Computed values

According to HSE03, a (1 0 0)-oriented NbCoGe surface (#62) (9.4 Å thick film) has a work function of 4.71 eV. According to r²SCAN+D4, the neutral Hg self-interstitial in ordered Cd$_{0.75}$Hg$_{0.25}$Se (#26) (periodic cell with 32 atoms) has a calculated largest spacing between adjacent energy levels near the Fermi level of 0.557 eV and a calculated energy gap between occupied and unoccupied states of 0.557 eV. According to rVV10, a (0001)-oriented Pt$_{2}$Te surface (#194) (17.4 Å thick film) has a surface energy σ of 1.99 J m⁻². According to HSE06, a Te dopant on a Pb site (site 1 of 2) in Pb$_{3}$O$_{4}$ (trilead tetraoxide) (#55) (8.33% Te substitution) has a calculated largest spacing between adjacent energy levels near the Fermi level of 1.894 eV and a calculated energy gap between occupied and unoccupied states of 1.894 eV. In experiments on undoped Pb3O4 (red lead, P42/mbc), the band gap is 2.14 eV. At the r²SCAN level, K$_{2}$NaGa$_{3}$Te$_{6}$ (#12) shows an E$_{f}$ of -0.58 eV per atom. At the SCAN+rVV10 level, an As dopant on an O site (2-fold site) in alpha-divanadium pentoxide (#59) (sublattice concentration 1/20) shows a total spin moment m$_{s}$ of the cell of 5 Bohr magnetons and a highest spin magnetic moment among all atomic sites of 1.013 Bohr magnetons. At the LDA level, the neutral Zn self-interstitial in Ca$_{3}$ZnAl$_{3}$Sn$_{2}$ (#157) (27-atom supercell, referenced to the pure elements) (remark: doubtful: it includes the strain energy of another functional's geometry) shows a formation enthalpy of 1.11 eV. At the HSE12 level, a (0 1 0)-oriented Pb$_{3}$SeTe$_{2}$ surface (#59) (6.4 Å thick film) shows a calculated band gap of 1.81 eV. According to HSE06, a (10-11)-oriented TaCo$_{6}$Si$_{6}$ surface (#191) (3.6 Å thick film) has a work function of 4.89 eV. According to r²SCAN, a neutral vacant niobium site in NbVGe2Sb2 (P4mm, No. 99) (24 atoms/cell) has a density of states within about 0.4 eV of the Fermi energy of 0.355 states/eV per atom. According to PBEsol, a (1 1 0)-oriented Mg$_{4}$AgIn$_{5}$ surface (#123) (4.5 Å thick film) has a work function of 3.97 eV. According to PBEsol, Ti$_{2}$Mn$_{3}$PdCd$_{2}$ (#69) (remark: doubtful) has a density ρ of 8.316 g/cc, a mean nearest-neighbour (NN) spacing of 2.687 Å, a cell parameter a of 6.904 Å, a unit cell dimension b of 8.235 Å, a unit cell dimension c of 8.314 Å and a mean interatomic distance between manganese and its 12 nearest neighbouring atoms of 2.771 Å. According to PBEsol, a Cs dopant on a K site in K$_{2}$LiNiF$_{6}$ (#225) (sublattice concentration 1/6) has a ⟨d$_{NN}$⟩ (dopant site, 12-fold coordination) of 2.951 Å and an atomic volume change ΔΩ/Ω$_{0}$ of 5.841 %. At the optB88-vdW level, a substitutional Co atom in Ir (iridium) (6.25% Co substitution) (remark: doubtful: the k-mesh, or the interpolation on it, may be too coarse) shows a density of states within about 0.4 eV of the Fermi energy of 0.992 states/eV per atom. At the PBEsol+DMFT level, NiAuIn2 (P-3m1) shows a maximum long-time d-shell magnetic moment in the paramagnetic phase of 0.034 Bohr magnetons, a maximum equal-time d-shell moment of 0.949 Bohr magnetons and an effective mass enhancement of 1.115. At the HSE06 level, a Ta dopant on a Nb site in YNbN$_{2}$ (#194) (sublattice concentration 1/8) (remark: doubtful: it includes the strain energy of another functional's geometry) shows a substitution energy of -0.01 eV. At the r²SCAN level, a (1 1 0)-oriented CoPd$_{3}$ surface (#123) (7.6 Å thick film) shows a surface energy σ of 1.73 J m⁻². At the HSE06 level, a Sn dopant on a Ti site in r-TiAl$_{2}$ (sublattice concentration 1/8) shows a substitution energy of 2.94 eV. At the r²SCAN level, Fe$_{3}$Ni$_{3}$Pt$_{8}$In$_{2}$ (#42) shows a density ρ of 15.29 g/cc, a mean nearest-neighbour (NN) spacing of 2.650 Å, a cell parameter a of 7.530 Å, a unit cell dimension b of 7.852 Å, a unit cell dimension c of 15.68 Å and a mean interatomic distance between iron and its 12 nearest neighbouring atoms of 2.706 Å. At the MS1 level, a (0 1 0)-oriented Sr$_{6}$N$_{2}$OF$_{3}$ surface (#12) (11.1 Å thick film) shows a work function of 2.80 eV. According to N12, Ba$_{4}$MgIn (#123) has an atomic volume of 47.4 Å^3/atom. At the HSE06 level, a (1 0 0)-oriented RbNbAsO$_{5}$Cl surface (#129) (6.7 Å thick film) shows a surface energy σ of 0.35 J m⁻². According to r²SCAN, Se substituting for Br in NaIBr2 (P63/mmc) (1 in 16) has a cell parameter a of 4.530 Å, a unit cell dimension c of 16.71 Å, a ⟨d$_{NN}$⟩ (dopant site, 4-fold coordination) of 2.888 Å and an atomic volume change ΔΩ/Ω$_{0}$ of -0.699 %. At the optB86b-vdW level, an In dopant on a Ta site in 1T-tantalum disulphide (sublattice concentration 1/9) (remark: doubtful: it includes the strain energy of another functional's geometry) shows a substitution energy of 2.71 eV. At the r²SCAN+D3(BJ)-ATM level, a (11-20)-oriented MgYPd$_{4}$Sn$_{2}$ surface (#166) (9.2 Å thick film) (remark: doubtful) shows a density of states within about 0.2 eV of the Fermi energy of 0.466 states/eV per atom. At the r²SCAN level, a (10-10)-oriented Ti$_{2}$Si surface (#194) (15.2 Å thick film) shows a mean nearest-neighbour (NN) spacing of 2.572 Å, a film thickness (nucleus to nucleus) of 14.08 Å and a minimum nearest-neighbour distance of 2.519 Å. According to r²SCAN+SOC, the (110) surface of AuCu2Zn (Pmmm) (4.4 Å film) (remark: doubtful: it includes the strain energy of another functional's geometry) has a surface energy σ of 1.11 J m⁻². At the SOGGA11 level, a neutral Mn antisite on the Fe site in Ti$_{3}$MnFe$_{2}$ (#123) (24-atom supercell, referenced to the pure elements) (remark: doubtful: it includes the strain energy of another functional's geometry) shows a formation enthalpy of 0.45 eV. According to HSE06, Ge$_{5}$Si$_{7}$ (#115) has a calculated largest spacing between adjacent energy levels near the Fermi level of 0.997 eV and a calculated energy gap between occupied and unoccupied states of 0.997 eV. According to N12, Sc2NiIn2Sn4 (Cmmm) has a density of states within about 0.2 eV of the Fermi energy of 0.556 states/eV per atom. According to PBEsol, a neutral Tl antisite on the Pd site in TlPdF$_{3}$ (#221) (periodic cell with 40 atoms) has a density of states within about 0.4 eV of the Fermi energy of 0.226 states/eV per atom. According to r²SCAN+rVV10, a W dopant on an Y site in YB$_{6}$ (yttrium hexaboride) (#221) (sublattice concentration 1/4) has a density of states within about 0.4 eV of the Fermi energy of 0.173 states/eV per atom.